First-principles data

With PBEsol + transition-state theory with r2SCAN vibrations, we obtain for Pd2Al3 (P-3m1) (0.2 at.% excess Pd) (remark: the same calculation in r2SCAN missed its lab check on diffusion in compounds; a lower path may exist) a local Arrhenius slope −k_B ∂ln D/∂(1/T) at 300 °C for net-transport, non-tracer D of Pd along c of 3.82 eV, a log10 of the mass-transport (non-tracer) diffusion coefficient of Pd along the c axis in cm²/s at 100 °C of -48.5, a log10 of the mass-transport (non-tracer) diffusion coefficient of Pd along the c axis in cm²/s at 300 °C of -30.5 and a log10 of the mass-transport (non-tracer) diffusion coefficient of Pd along the c axis in cm²/s at 400 °C of -25.5.

With r2SCAN + transition-state theory with r2SCAN vibrations, we obtain for hexagonal palladium silicide (Pd2Si) (P-62m) (0.2 at% Si above stoichiometry) (remark: this method missed its lab check on diffusion in compounds; the crystal distorts easily, so it may depend on the cell; a lower path may exist) a local Arrhenius slope −k_B ∂ln D/∂(1/T) at 300 °C for net-transport, non-tracer D of Pd along c of 1.43 eV and an activation volume for net-transport (non-tracer) diffusion of Pd along the c axis of 0.79 atomic volumes.